Computed values

Compound	Space group	System	Functional	Remark	Calculated smallest direct gap [eV]
HfZrPtS6	P3m1	-	DFT-PBEsol	-	1.172
Cu2CdPbS2Se2	Fmm2	at the lattice parameters of Cu2CdVS2Se2	DFT-HSE06	doubtful	0.344
MgIn2GeO6	R-3	at the lattice parameters of MgLa2GeO6	BLYP	-	1.734
AlBN2	Pc	uniaxially strained by +1% along [001]	evGW@r2SCAN	-	5.147
Na2SrGeCl6	R3	-	DFT-HSE06	-	5.108
Mg2CdZnO4	P-4m2	at p = 6 GPa	SCAN0	-	3.979
Sc2GaN3	Pmmm	on the lattice of Sc2InN3	SCAN0	-	2.554
HZO (HfZrO4)	I-4m2	biaxial ε∥ = -0.75%, (001) plane	DD-r2SCANH	-	7.029
TaNbV2O10	Amm2	-	DFT-HSE06	-	3.180
MgLu2TiO6	R-3	-	DFT-HSE06	-	5.137
silver tetracyanoborate (AgBC4N4)	P-43m	-	DFT-r2SCAN	-	4.712
calcium trisulfide (CaS3)	Aea2	biaxial ε∥ = -0.75%, (001) plane	PBE0	-	2.602